First-principles data

monoclinic ZrO2 (P21/c), Cl on O's site next to Mg on Zr's site, charge +3, on the O site with 3 Zr at 2.05 to 2.16 Å, atom: Cl with 2 O at 1.64 to 1.65 Å, 1 Mg at 2.44 Å and 4 Zr at 2.82 to 3.16 Å, part of the defect / HSE06 ΔSCF on r2SCAN geometries (remark: such values missed their lab check, which had only other elements) / Cl 2p XPS chemical shift vs. Cl on the O site (q = +1) 4.80 eV
Si0.5Ge0.5(100)-(2×1) with the single dangling bond of every dimer atom passivated by H, band of the bend of GeH bonded to three Si (2 modes per cell) at the reacting site after the step Si-H* + MoO2Cl2 → Si-MoO2Cl* + HCl, 1.2 nm² cell / rev-vdW-DF2 (remark: not checked against measurements; one random arrangement of the alloy; the product may have lower forms) / surface-normal component of the infrared intensity per cell 0.1 km/mol
a-In-Si-Zn-O (In:Si:Zn = 3:1:2) containing an H_i defect, mean over sites / DD-PBE0 (remark: a learned potential made the glass; not checked against measurements; some of its traps are shallow in r2SCAN, and may ionise in a larger cell) / transition level (1+/1-) below E_c -0.14 eV / (+1/-1) charge transition level below the conduction band minimum, after any downhill hop in each charge state -0.13 eV
amorphous In-Ga-Zn-O (In:Ga:Zn = 3:2:1), O atom (bonded to 3 In and 1 Zn at 2.02 to 2.38 Å), defect-free, quenched sample 7 / LAK on r2SCAN geometries (remark: such values missed their lab check; a learned potential made the glass) / oxygen-17 quadrupolar coupling C_Q 3.52 MHz
Ti (P63/mmc), cleavage on the (11-20) plane, cut between atomic planes 1.47 Å apart / RPBE on rescaled r2SCAN geometries (remark: not checked against measurements; in r2SCAN the structure is unstable, or nearly so, even before it's strained) / critical stress σ_c for rigid cleavage, estimated at the r²SCAN peak-stress opening 18.4 GPa
CH3_ad → CH2_ad + H_ad on Ru(10-15) with a pre-existing CH3 adlayer of density 7.4 nm⁻², 1.35 nm² cell / RPBE//rev-vdW-DF2 / activation energy from the adsorbed reactant 0.48 eV / activation barrier for the back reaction starting from separately adsorbed products 0.61 eV / ΔΔE_TS (covered − clean, each vs. gas phase) 1.12 eV
amorphous indium-gallium oxide (2:1 In:Ga), O atom (bonded to 4 In; 3.69 Å from the defect) at an O vacancy holding one H (charge +1; as H on metal; the missing O was bonded to 2 In and 1 Ga; nearest metals Ga at 1.9 Å, In at 2.1 Å, In at 2.7 Å, In at 3.3 Å and In at 3.5 Å) / HSE06 on r2SCAN geometries (remark: such values missed their lab check; a learned potential made the glass; the sign means little, as η is near 1) / oxygen-17 quadrupolar coupling C_Q 2.05 MHz
otherwise H-saturated Ge(110), reaction I* + H* → HI(g) (recombinative desorption) at two top atoms that face each other across a trough (Ge-I and Ge-H), 1.36 nm² cell / r2SCAN+rVV10 (remark: not checked against measurements) / reaction energy to the separated products 2.66 eV
OH-terminated amorphous SiO2 (4.1 OH nm⁻²), band of the symmetric N-C stretch of CH3 bonded to N (one mode per cell) at the reacting site after the step O-H* + SiMe3(NMe2) → O-SiMe2(NMe2)* + CH4, 1.5 nm² cell / r2SCAN+rVV10 (remark: one small patch, and a learned potential made the glass; the product may have lower forms) / mean bond length ⟨r⟩ of the stretching bonds 1.473 angstrom
initially clean TiN(100) surface with O added to a coverage of 11.2 × 10¹⁴ cm⁻², recoil ejection of Ti from the surface, kick along the outward normal to the Ti atom, which has 1 Ti-N and 4 Ti-O bonds to the surface and lies 0.42 Å below the highest atom, 0.71 nm² cell at 0 K / r2SCAN (remark: not checked against measurements; the free atom's calculated spin isn't the real one's) / vertical dissociation energy for removing a neutral titanium atom at fixed geometry 18.56 eV
low-density a-InGaZnO4 model with ρ = 5.24 g·cm⁻³, In atom (bonded to 6 O; 3.39 Å from the defect) at an O vacancy with one H 2.1 Å away (charge -1; as H on metal; the missing O was bonded to 2 Ga and 1 Zn; the metals nearest to the vacant site are Ga at 1.4 Å, Ga at 1.4 Å, Zn at 1.9 Å, Ga at 3.8 Å and In at 3.8 Å) / HSE06 on r2SCAN geometries (remark: such values missed their lab check, which had only other elements; a learned potential made the glass; metals trap two of the electrons, and in HSE06 such forms are almost never as stable as charge +1) / C_Q (e²qQ/h) of ¹¹⁵In -134 MHz
CO on clean amorphous HfO2, coverage 0.84 per nm², intact / r2SCAN+rVV10 (remark: one small patch, and a learned potential made the glass) / shortest adsorbate–surface C–Hf distance 2.48 angstrom / largest adsorption-induced change in C-O bond length -0.003 angstrom
P21/c Hf0.5Zr0.5O2 co-doped with 6.25% Al on the cation sublattice and 3.12% F on the anion sublattice, stress-free, one quasi-random Hf15Zr15Al2O62F2 cell / LDA / average clamped static dielectric constant 18.0 / smallest principal static relative permittivity, strain-clamped 14.9 / intermediate principal low-frequency dielectric constant at constant strain, ionic plus electronic 19.2 / largest principal static dielectric constant at fixed strain 19.9
amorphous In-Ga-Zn-O (In:Ga:Zn = 3:1:2), Zn atom (bonded to 5 O; 3.44 Å from the defect) at an O vacancy (charge +2; the missing O was bonded to 3 In; nearest metals In at 2.5 Å, In at 2.6 Å, In at 3.0 Å, Zn at 3.2 Å and Zn at 3.4 Å) / LAK on r2SCAN geometries (remark: such values missed their lab check; a learned potential made the glass) / ⁶⁷Zn NMR quadrupolar coupling parameter C_Q 9.1 MHz
gas-phase ligand-exchange reaction IrF6 + In(CH3)3 → Ir(CH3)F5 + In(CH3)2F / ωB97X-D3(BJ) / d(Ir-F) for the reacting bond of reactant 1 1.83 angstrom / Mayer bond order (MBO) of the reactive Ir–F bond in the first reactant 0.96 / Hirshfeld stockholder charge of the first reactant's iridium atom 0.87 e / separation between the In and C atoms of the second reactant's reacting bond 2.15 angstrom / Mayer bond order of the reacting In-C bond in the second reactant 1.03 / Hirshfeld charge of the indium atom in the second reactant 0.60 e
a 4-layer stack of WSe2 in AbA BcB CbC AcA stacking, sites lettered from the bottom, anions in capitals / rev-vdW-DF2 (remark: not checked against measurements; sensitive to the choice of valence shells) / per-interface interlayer cohesive energy 22.66 meV/Å^2
P at the coincidence interface of Cu(111) with Al-terminated α-Al2O3(0001), most stable site, one solute atom per 0.72 nm², matched at 13:4 surface cells, rotated by 13.9°, Al2O3 strained by -4.2% and -4.2% / r2SCAN (remark: an idealized interface, with no sites tried inside the Al2O3) / closest P-Cu separation at the solute atom 2.16 angstrom / Bader charge on the P solute atom -0.58 e / Voronoi atomic volume of segregated P 11.4 Å^3
beta-gallium oxide, substitutional Be on the Ga site, charge +1, spin 1, on the Ga site with 4 O at a mean 1.84 Å, about C1 symmetry, nucleus: Ga with 4 O at 1.81 to 1.93 Å, 3.37 Å from the atom with the most spin / r2SCAN on HSE06 geometries (remark: a lower, rearranged state exists; the isotropic part lacks core polarization; in a test radical the isotropic part was over 25% off the all-electron value) / ⁶⁹Ga isotropic hyperfine coupling -33.9 MHz / dipolar hyperfine coupling T(⁶⁹Ga) (A∥ = A_iso + 2T) -0.63 MHz
cubic yttrium oxide (Ia-3), Si-H pair (Si_Y–H_i), charge +2, C1 symmetry, local vibrational mode: the 6th highest of 7, mainly a stretch of O-Si / r2SCAN / fraction of the mode's kinetic energy on an O atom 1.69 Å from the defect's Si (largest fraction among 3 such atoms) 0.50 / proportion of the vibrational mode's kinetic energy localised on the silicon of the defect 0.36 / proportion of the vibrational mode's kinetic energy carried by an O neighbour 1.69 Å away from the Si of the defect (2nd greatest share of 3 such neighbours) 0.04 / kinetic energy distribution (KED) fraction for the 3rd most contributing of 3 O atoms located 1.69 Å from the defect Si 0.03 / displacement angle θ relative to ⟨110⟩ (defect Si) 19 deg
amorphous In-Ga oxide (In:Ga = 1:5), Ga atom (neighbours O at 1.90, 1.90, 1.95 and 2.05 Å; H at 1.66 Å; nearest metal Ga at 2.86 Å; 1.66 Å from the defect) at an O vacancy holding two H (charge 0; as two H on metals; the missing O was bonded to 3 Ga; nearest metals Ga at 2.0 Å, Ga at 2.1 Å, Ga at 2.5 Å, Ga at 3.4 Å and In at 3.5 Å) / r2SCAN (remark: such values missed their lab check; a learned potential made the glass; the sign means little, as η is near 1) / ⁷¹Ga quadrupolar coupling constant C_Q 10.5 MHz / electric field gradient asymmetry parameter 0.99
Ta2Si (I4/mcm), free-standing 1.17 nm thick (101) film, 18 atomic layers, both faces Ta-terminated and cut 0.34 Å above the next Si layer, 300 K, current along [1-1-1], by projection on atomic spheres / r2SCAN / layer-resolved ballistic conductance fraction (layer 7 from the top, Ta plane) 6.9 % / layer-resolved ballistic conductance fraction (layer 8 from the top, Si plane) 0.2 % / layer-resolved ballistic conductance fraction (layer 9 from the top, Ta plane) 6.8 % / layer-resolved ballistic conductance fraction (layer 10 from the top, Ta plane) 6.7 % / layer-resolved ballistic conductance fraction (layer 11 from the top, Si plane) 0.2 % / layer-resolved ballistic conductance fraction (layer 12 from the top, Ta plane) 6.8 %
otherwise H-covered Si(001)-2×1, band of the Ge-C stretch of CH3 bonded to Ge (one mode per cell) at the reacting site after the step SiH3CH3(g) → SiH3* + CH3* (at the two atoms of one dimer (bare Ge and bare Ge)), 2.4 nm² cell / r2SCAN+rVV10 (remark: not checked against measurements; the product may have lower forms) / surface-normal component of the infrared intensity per cell 2.2 km/mol
titanium disilicide (Cmcm), unsupported Ø 0.45 nm nanowire with [100] axial orientation, made, 4 atoms per repeat, as TiSi3 / RPBE on rescaled r2SCAN geometries (remark: not checked against measurements; partly reconstructed from the ideal cut) / E − E_bulk per atom (0 K, μ of excess atoms set to that of diamond-cubic Si) 1.457 eV atom⁻¹ / excess energy per unit nominal surface area at 0 K with diamond-structure silicon as the reference for surplus atoms 1.83 J m⁻²
polar orthorhombic (Pca21) Hf0.75Zr0.25O2 with Ge on 3.12% of the cation sites, stress-free, one quasi-random Hf23Zr8GeO64 cell / HSE06 (remark: not checked against measurements) / calculated band-gap energy (counting any defect levels) 5.71 eV
ruthenium dioxide (P4_2/mnm), B_i migration / r2SCAN (remark: not checked against measurements; run without spin, though r2SCAN would give the crystal moments) / activation energy for migration along [001] neglecting zero-point energy 1.37 eV / [001] migration barrier ΔE_mig including zero-point vibrational energy (ZPVE) 1.32 eV
Al7BN8 (Cm), interstitial Pd, an ordered alloy / r2SCAN (remark: this charge state isn't settled) / nearest-neighbour Pd–B distance, charge state -1 1.95 angstrom
w-aluminum nitride, C-C pair (C_N–C_N), charge -1, spin 1/2, about Cs symmetry, nucleus: Al with 3 N at 1.90 to 1.91 Å and 1 C at 1.96 Å, 4.71 Å from the atom with the most spin / DD-PBE0 on HSE06 geometries (remark: the sign means little, as η is near 1) / e²qQ/h of ²⁷Al 1.36 MHz
perovskite superlattice with BaTiO3 and BaSnO3 layered parallel to the (110) plane, 2 and 2 cation planes in turn, stress-free, space group Pma2, pseudocubic axes a ≤ b / LDA (remark: not checked against measurements) / unit-cell dimension a 4.001 angstrom / length of lattice vector b 4.001 angstrom / unit-cell edge length c 4.059 angstrom / unit-cell volume per formula unit (V/Z) 64.98 Å^3 / mean octahedron–anion–octahedron bond angle 176.8 deg
the reaction AlFI* → AlF* + I* on Al-terminated D023-ZrAl3(110) / RPBE//rev-vdW-DF2 (remark: this method puts whole depositions too far uphill) / surface reaction energy ΔE, each adsorbate in its own cell 0.01 eV
corundum (alumina), C-Ca pair (C_O–Ca_Al), charge -1, spin 1, about C1 symmetry, nucleus: O with 4 Al at 1.85 to 1.97 Å, 2.66 Å from the atom with the most spin / HSE06 / oxygen-17 hyperfine interaction tensor eigenvalue closest to zero -12.6 MHz / intermediate-magnitude principal value of the ¹⁷O hyperfine tensor -12.7 MHz / largest-magnitude principal value of the ¹⁷O hyperfine tensor -23.5 MHz / core contribution to the ¹⁷O Fermi contact term 2.53 MHz
decomposition of surface-bound CH3CH(CH3)OH to surface-bound CH3CH(CH2)OH and H on Rh(111) with 3.0 coadsorbed CH2CHCH2 per nm², 1.01 nm² cell / optB88-vdW//rev-vdW-DF2 (remark: the same calculation in rev-vdW-DF2 missed its lab check on clean surfaces' barriers; any barrier to entering the layer is left out) / transition-state energy referenced to the vapor-phase reactant 0.19 eV
periodic (001) heterostructure of alternating B1-phase MgO and BeO layers, 2 and 1 cation planes in turn, stress-free, space group Cm, pseudocubic axes a ≤ b / r2SCAN+rVV10 (remark: not checked against measurements; the rock-salt cell is probably only metastable; functionals give different forms of the rock-salt cell; functionals disagree on how polar it is) / polar displacement parallel to a averaged over magnesium sites 0.092 angstrom / average Mg polar off-centering along b 0.092 angstrom / average polar displacement of Mg along c 0.248 angstrom / ionic polarisation (point-charge model, formal valences) 82.7 μC/cm²